Calculated properties

## Li2HfO3 (C2/c)
r2SCAN meta-GGA results
net spin moment: 0.0 μB per atom

## NiMnF6 (R-3)
r2SCAN meta-GGA results
net spin moment: 0.6 μB per atom
experiment: saturation moment per atom 0.569 μB (LiSbF6 type, 4.2 K, magnetization vs 1/H)

## chalcopyrite GaLiTe2
HSE06 hybrid DFT results
calculated VBM–CBM gap: 2.5 eV
experiment: band gap 2.31 eV (chalcopyrite)

## PtGeS (Pca21)
an independent-particle absorption spectrum (r2SCAN, shifted to HSE06's gap) results
ε_∞ (IPA): 14.76
long-wavelength birefringence in the independent-particle approximation: 0.027
zero-frequency IPA refractive index n(0): 3.84
spread of the absorption onset energy E_onset between polarisations: 0.00 eV
calculated absorption onset offset E_onset − E_g: 0.58 eV

## RuScSi (P-62m)
r2SCAN meta-GGA results
ΔE_f: -1.0 eV per atom

## Al2PbI2Br6 (C2/m)
rev-vdW-DF2 results
net spin moment: 0.0 μB per atom

## V2O5 (Pmna)
r2SCAN+rVV10 results
ΔE_f: -2.5 eV per atom
experiment: V2O5 (Pmmn): formation enthalpy -373 kcal/mol (298 K)

## NaSeCN (R3m)
r2SCAN meta-GGA results
density ρ: 2.45 g/cm3
decomposition energy (negative if stable): 255 meV per atom
crystal binding energy relative to isolated atoms: 4.25 eV per atom

## TaO2Br (Cmcm)
r2SCAN+rVV10 results
DOS effective mass of electrons m_de: 1.31 mₑ
smallest principal value of the conduction-band effective mass tensor: 0.28 mₑ
CB to CB+1 separation ΔE at the CBM k-point: 0.35 eV
DOS effective mass m_d* for holes: 3.88 mₑ
hole effective mass in the lightest direction: 0.96 mₑ
hole effective mass in the heaviest direction: 7.81 mₑ

## hexagonal CdLiBO3
r2SCAN meta-GGA results
density ρ: 4.56 g/cm3
decomposition energy (negative if stable): -19 meV per atom
crystal binding energy relative to isolated atoms: 5.04 eV per atom
experiment: density 4.5 g/cm³ (hexagonal, single crystal)

## Bi2Au3K2Cs (R-3m)
HSE06 hybrid DFT results
calculated E_g (direct): 1.39 eV

## Cu2SrO3 (Cmmm)
rev-vdW-DF2 results
net spin moment: 0.0 μB per atom